Simulation summary

## C4H8ClN3O in P21/c
r²SCAN with spin–orbit coupling results
spin splitting of the valence band: 0.00 meV
linear-in-k valence-band spin-splitting parameter: 0.00 eV Å
CB spin splitting: 0.00 meV
CB spin-splitting coefficient α: 0.00 eV Å

## Fe3Ni3Si2 in Pmmm
DFT-r2SCAN results
free-carrier plasma frequency: 2.24 eV
Fermi-surface rms average of v_F: 1.96 ×10⁵ m/s
ρλ: 22.6 ×10⁻¹⁶ Ω m²
min. plasma freq.: 1.65 eV
maximum plasma energy ħω_p: 2.66 eV
resistivity–mean free path product along the best axis: 16.7 ×10⁻¹⁶ Ω m²